SnZr$_{2}$ [P4/nmm, No. 129] by hybrid DFT (HSE06) => DOS near E$_{F}$ (about ±0.4 eV) 0.643 states/eV per atom
Nb$_{3}$TiC$_{3}$ [R3m, No. 160] by rev-vdW-DF2 => DOS near E$_{F}$ (about ±0.4 eV) 0.482 states/eV per atom
AlIr$_{3}$V$_{2}$ [P4/mmm, No. 123], gallium at the aluminum position ($\mathrm{Ga_{Al}}$), 1 of 4 replaced by DFT-PBEsol => DOS near E$_{F}$ (about ±0.4 eV) 0.778 states/eV per atom
Nb$_{2}$Zr$_{4}$C$_{3}$N$_{3}$ [C2/m, No. 12] by HSE03 => DOS near E$_{F}$ (about ±0.4 eV) 0.222 states/eV per atom
CmO [Fm$\bar{3}$m, No. 225] by PBEsol+U (remark: not the ground state; doubtful) => DOS near E$_{F}$ (about ±0.4 eV) 0.481 states/eV per atom, spin polarisation near the Fermi level -15.65 %
CuIr$_{3}$Sr$_{2}$Ge$_{4}$ [C222, No. 21], silicon at the germanium position ($\mathrm{Si_{Ge}}$) (site 1 of 3), 1 of 12 replaced by BEEF-vdW => DOS near E$_{F}$ (about ±0.4 eV) 0.586 states/eV per atom
SnZr$_{6}$Mg [P$\bar{6}$m2, No. 187] by hybrid DFT (HSE06) => DOS near E$_{F}$ (about ±0.4 eV) 0.622 states/eV per atom
Ti$_{5}$Sc$_{3}$N$_{8}$ [R$\bar{3}$m, No. 166], oxygen at the nitrogen position ($\mathrm{O_{N}}$) (next to 3 Sc and 3 Ti), doped with 6.25% oxygen by DFT-PBEsol => DOS near E$_{F}$ (about ±0.4 eV) 0.362 states/eV per atom
RuTiP [P31m, No. 157] by DFT-PBEsol => DOS near E$_{F}$ (about ±0.4 eV) 0.678 states/eV per atom
BaSrRhGe [R3m], Mg substituting for Sr, 1 in 7 by hybrid DFT (HSE06) => DOS near E$_{F}$ (about ±0.4 eV) 0.740 states/eV per atom
Ti$_{3}$SiN$_{2}$ [P6$_{3}$/mmc, No. 194], tin at the silicon position ($\mathrm{Sn_{Si}}$), 1 of 8 replaced by hybrid DFT (HSE06) => DOS near E$_{F}$ (about ±0.4 eV) 0.290 states/eV per atom
Zn$_{2}$AgMg$_{4}$Sr [R$\bar{3}$m, No. 166], indium at the silver position ($\mathrm{In_{Ag}}$), 1 of 4 replaced by DFT (r2SCAN) => DOS near E$_{F}$ (about ±0.4 eV) 0.400 states/eV per atom
Ni2Ge [P63/mmc] by r2SCAN+SOC => DOS near E$_{F}$ (about ±0.4 eV) 0.547 states/eV per atom
BiPd$_{6}$La [P4/mmm, No. 123], neutral palladium interstitial ($\mathrm{Pd_{i}}$), supercell size: 32 atoms by DFT (r2SCAN) => DOS near E$_{F}$ (about ±0.4 eV) 0.380 states/eV per atom
Pt$_{3}$TeSe$_{5}$ [Cm, No. 8] by TM => DOS near E$_{F}$ (about ±0.4 eV) 0.273 states/eV per atom
Al$_{2}$In$_{2}$N$_{3}$P [P3m1, No. 156], neutral phosphorus on the indium site ($\mathrm{P_{In}}$) (4-fold site), supercell size: 32 atoms by HISS => DOS near E$_{F}$ (about ±0.4 eV) 0.025 states/eV per atom
W$_{2}$Ta$_{5}$CN$_{6}$ [P3m1, No. 156], oxygen at the nitrogen position ($\mathrm{O_{N}}$) (site 3 of 6), doped with 16.7% oxygen by r2SCAN+SOC => DOS near E$_{F}$ (about ±0.4 eV) 0.294 states/eV per atom
Zr5Si3 [Fmmm] by MS1 => DOS near E$_{F}$ (about ±0.4 eV) 0.912 states/eV per atom
InAu$_{4}$Si [P$\bar{1}$, No. 2] by DFT (LDA) => DOS near E$_{F}$ (about ±0.4 eV) 0.323 states/eV per atom
AlAuSc [P$\bar{6}$2c, No. 190], neutral aluminum on the scandium site ($\mathrm{Al_{Sc}}$), supercell size: 36 atoms by vdW-DF3-opt2 => DOS near E$_{F}$ (about ±0.4 eV) 0.452 states/eV per atom
Sr2Pt3Sn [R-3m] by DFT (LDA) => DOS near E$_{F}$ (about ±0.4 eV) 0.457 states/eV per atom
hcp Al [P6$_{3}$/mmc, No. 194], substitutional lead dopant ($\mathrm{Pb_{Al}}$), 1 of 48 replaced by DFT-PBEsol => DOS near E$_{F}$ (about ±0.4 eV) 0.451 states/eV per atom
Al$_{5}$Ag$_{6}$ [Cm, No. 8] by r2SCAN+D4 => DOS near E$_{F}$ (about ±0.4 eV) 0.300 states/eV per atom
ZrHf$_{7}$N$_{8}$ [P$\bar{1}$, No. 2], neutral hafnium vacancy defect ($\mathrm{v_{Hf}}$) (site 1 of 4), supercell size: 32 atoms by HSE03 => DOS near E$_{F}$ (about ±0.4 eV) 0.226 states/eV per atom
Fe$_{3}$MgO$_{4}$ [Pm$\bar{3}$m, No. 221] by mBEEF => DOS near E$_{F}$ (about ±0.4 eV) 0.594 states/eV per atom, spin polarisation near the Fermi level -99.94 %, maximum local spin moment 3.676 μ_B, energy relative to the composition-weighted average of FeO and MgO in their Fm$\bar{3}$m forms 34.95 meV/atom
Pd$_{5}$Y$_{2}$Si$_{2}$ [P4/mmm, No. 123], bismuth at the silicon position ($\mathrm{Bi_{Si}}$), 1 of 8 replaced by DFT-PBEsol => DOS near E$_{F}$ (about ±0.4 eV) 0.345 states/eV per atom
In$_{2}$VZr$_{3}$C$_{2}$ [P3m1, No. 156], boron at the carbon position ($\mathrm{B_{C}}$) (next to 3 V and 3 Zr), 1 of 8 replaced by DFT-PBEsol => DOS near E$_{F}$ (about ±0.4 eV) 0.452 states/eV per atom, spin polarisation near the Fermi level 2.40 %, net spin magnetisation per cell 0.624 μ_B, maximum local spin moment 0.193 μ_B
Al$_{3}$Cu$_{2}$CoZrScLi [Pm, No. 6] by hybrid DFT (HSE06) => DOS near E$_{F}$ (about ±0.4 eV) 0.517 states/eV per atom
AgPt$_{12}$Mg$_{3}$ [P4/mmm, No. 123], neutral platinum vacancy defect ($\mathrm{v_{Pt}}$) (site 3 of 5), supercell size: 32 atoms by r2SCAN+SOC => DOS near E$_{F}$ (about ±0.4 eV) 0.745 states/eV per atom
IrSrSi [P2$_{1}$3, No. 198], arsenic at the silicon position ($\mathrm{As_{Si}}$), 1 of 8 replaced by DFT (r2SCAN) => DOS near E$_{F}$ (about ±0.4 eV) 0.529 states/eV per atom
IrCr$_{3}$Hf$_{2}$ [P6$_{3}$/mmc, No. 194] by TM => DOS near E$_{F}$ (about ±0.4 eV) 0.934 states/eV per atom
Pd$_{2}$PTe$_{3}$ [P$\bar{3}$m1, No. 164] by optB88-vdW => DOS near E$_{F}$ (about ±0.4 eV) 0.460 states/eV per atom